Calculated properties

formula & symmetry & functional & depth of absorption at 30.4 nm by TDDFT [nm] & depth of absorption at 58.4 nm by TDDFT [nm] & reflectance at 30.4 nm by TDDFT [%] & reflectance at 58.4 nm by TDDFT [%] \\
\hline
ReRuB$_{4}$ & #187 & r²SCAN & 32.9 & 5.4 & 1.15 & 44.6 \\
AlS & #194 & r²SCAN & 447.3 & 29.6 & 0.17 & 5.7 \\
WRe$_{8}$C & #156 & r²SCAN & 32.5 & 4.2 & 0.27 & 48.5 \\
stishovite (SiO2) & P42/mnm & r²SCAN & 17.5 & 4.0 & 2.44 & 31.5 \\
RhIr$_{2}$ & #12 & r²SCAN & 13.0 & 3.5 & 3.12 & 30.1 \\
TlCrSnS$_{4}$ & #6 & r²SCAN & 45.1 & 18.4 & 0.16 & 6.4 \\
GaMoO2 & P2/c & r²SCAN & 14.0 & 7.8 & 0.77 & 9.5 \\
K$_{5}$Sr$_{2}$O$_{2}$ & #121 & r²SCAN & 57.9 & 30.6 & 0.29 & 0.80 \\